{"compound": "YS2", "space_group": "P21/c", "system": "(001) surface, 7.7 Å film", "method": "DFT (LDA)", "computed VBM–CBM gap [eV]": 1.88}
{"compound": "Ba2VO4", "space_group": "P21/c", "system": "Cl substituting for O (site 3 of 4), 1 in 16", "method": "r2SCAN+rVV10", "remark": "doubtful: it includes the strain energy of another functional's geometry", "substitution energy [eV]": 2.58}